Calculated properties

compound & space group & case & method & result \\
\hline
scandium indium gold oxide (ScInAu$_{2}$O$_{6}$) & P2/m & - & GW (G₀W₀@HSE06) & calculated bandgap 2.75 eV \\
Ti3Se2 & I4/mmm & on the lattice of Hf3Se2 & r²SCAN+rVV10 & density of states within about 0.2 eV of the Fermi energy 0.545 states/eV per atom \\